r²SCAN predicts that Mo2C (Pbcn, No. 60) (ζ-Fe2N prototype, lattice axes ordered a < c < b, tensile loading along [100], transverse and shear stresses relaxed) has a Mo-C bond length (most elongated bond of this type) under a tensile strain of 12.5% of 2.150 Å, a Mo-C bond length (most elongated bond of this type) under a tensile strain of 13.8% of 2.156 Å, a Mo-C bond length (most elongated bond of this type) under a tensile strain of 15% of 2.163 Å, a Mo-C bond length (most elongated bond of this type) under a tensile strain of 15.3% of 2.166 Å, a Mo-C bond length (most elongated bond of this type) under a tensile strain of 15.6% of 2.168 Å and a Mo-C bond length (most elongated bond of this type) under a tensile strain of 16.2% of 2.171 Å. ωB97X-D3(BJ) predicts that the transition state for gas-phase ligand exchange between TiH3F and SiH4 to give TiH4 and SiH3F (reaction path with spin multiplicity 1) has a r_Si–F (forming bond) of 1.83 Å and a Mayer bond order of the incipient Si···F bond of 0.56. rev-vdW-DF2 predicts that an ordered monolayer of the thiol C10H5F17S (R-SH → RS* + ½ H2, R = 1H,1H,2H,2H-perfluorodecyl) on bare Cu(110) (3.72 molecules per nm², 2 per cell) (remark: not checked against measurements; without the metal adatoms that real thiolates bind; a thicker slab binds a little more weakly) has a per-molecule reaction energy ΔEr (from the uncoated surface and gaseous reactant, ΔEr < 0 favorable) of -2.09 eV and a reaction energy per unit area relative to the uncoated surface and gas-phase molecules (negative = favorable) of -7.8 eV/nm². r2SCAN+rVV10 gives the reaction O-H* + BCl3 → O-BCl2* + HCl (first ligand exchange) on low-cristobalite SiO2(101) with 4.9 single silanol groups per square nanometre (1.63 nm² slab cell) (remark: other bonds change too) a d_B-O (new bond, final state) of 1.34 Å.